Simulation summary

Q: What does r2SCAN give for Ti replacing Sn in L12 Ni$_3$Sn (Pm$\bar{3}$m) (25% Ti)?
A: The lattice constant a is 3.660 Å, the mean distance from the doped site to its 12 nearest neighbours is 2.544 Å and the change in volume per atom is -2.300 %.

Task: estimate the r2SCAN result for B replacing Ge in chalcopyrite ZnGeAs$_2$ (1 in 8).
Answer: lattice constant a 5.603 Å, lattice constant c 11.11 Å, mean distance from the doped site to its 4 nearest neighbours 2.139 Å and change in volume per atom -3.226 %

Q: What does r2SCAN give for Na substituting for Zr in ZrTe (P-6m2) (1 in 18)?
A: The lattice constant a is 3.828 Å, the lattice constant c is 3.868 Å, the mean distance from the doped site to its 6 nearest neighbours is 2.976 Å and the change in volume per atom is 1.188 %.

Task: estimate the r2SCAN result for orthorhombic RuCo$_3$Si$_8$ (Fmmm).
Answer: lattice constant a 7.600 Å, lattice constant b 7.634 Å and lattice constant c 10.85 Å

Task: estimate the r2SCAN result for rhombohedral La$_2$PtSe (R$\bar{3}$m).
Answer: lattice constant a 4.215 Å, lattice constant c 22.35 Å, density 7.994 g/cm³, mean distance to the nearest neighbour 3.020 Å and shortest distance between two atoms 2.974 Å

Task: estimate the r2SCAN result for cubic NbVF$_6$ (Fm$\bar{3}$m) (remark: not the ground state).
Answer: lattice constant a 8.042 Å

Task: estimate the r2SCAN+D3(BJ) result for Cl replacing Br in triclinic PdSe$_6$Br$_2$ (P$\bar{1}$) (1 in 6).
Answer: lattice constant a 4.385 Å, lattice constant b 7.586 Å, lattice constant c 8.001 Å, mean distance from the doped site to its nearest neighbour 2.335 Å and change in volume per atom -0.492 %

Task: estimate the r2SCAN+rVV10 result for 2H-WTe$_2$.
Answer: lattice constant a 3.539 Å and lattice constant c 14.20 Å